Simulation summary

Calculations on an O atom (bonded to 1 In, 2 Ga and 1 Zn; to 1 In, 1 Ga and 1 Zn without the defect; 2.29 Å from the defect) at interstitial H (charge -1; as a hydroxyl; nearest metals Ga at 2.4 Å, Zn at 2.5 Å, Ga at 2.7 Å, In at 2.9 Å and Zn at 3.0 Å) in low-density a-InGaZnO4 model with ρ = 5.53 g·cm⁻³ with HSE06 on r2SCAN geometries (remark: such values missed their lab check; a learned potential made the glass; metals trap two of the electrons, and in HSE06 such forms are almost never as stable as charge +1; includes a lasting rearrangement of the glass) yield a ¹⁷O quadrupolar coupling constant C_Q of -4.43 MHz.